Simulation summary

the gas-phase ion-pair formation e⁻ + BMeI2 → BI2⁺ + CH3⁻ + e⁻
functional: r2SCAN-D4//ωB97X-D3(BJ)
remark: not checked against measurements
thermochemical threshold energy at 0 K: 11.05 eV

ion-pair production in the gas phase (e + GeH(OH)₃ → GeH(OH)₂⁺ + OH⁻ + e)
functional: PBE0-D3(BJ)//ωB97X-D3(BJ)
remark: not checked against measurements
thermochemical threshold energy at 0 K: 10.25 eV